First-principles data

Calculations on Pt<sub>2</sub>PdSi<sub>4</sub> (R-3m) with N12 yield a DOS within ~0.4 eV of E<sub>F</sub> of 0.326 states/eV per atom.